Calculated properties

crystal, space group, system, method, remark, result
Li9NSe3, Pm-3m, on the lattice of Li9NS3, DFT-LDA, -, calculated VBM–CBM gap 2.1 eV
InAg7, "Pmmm, #47", -, PET-OMAD-S (machine-learned potential), -, average volume per atom 17 A^3/atom
CoAsO4, "C2/m, #12", -, mBEEF, doubtful: it includes the strain energy of another functional's geometry, enthalpy of formation -1.4 eV atom⁻¹
Be3MgS3Se, "Pmm2, #25", -, mBEEF, doubtful, m_e* 0.41 m₀